First-principles data

Calculations on Sr$_{\mathrm{i}}^{0}$ in orthorhombic Sr$_3$Pd$_4$Sb$_4$ (Pmmm) (33-atom host supercell, chemical potentials taken from the elemental phases) with PET-OMat-S (machine-learned potential) yield an E$_f$ of 0.97 eV. Calculations on V$_{\mathrm{Si}}^{0}$ (site 6 of 12) in triclinic GeSi$_{12}$C$_3$ (P1) (32-atom host supercell, chemical potentials taken from the elemental phases) with LDA (remark: doubtful: it includes the strain energy of another functional's geometry) yield an E$_f$ of 1.87 eV.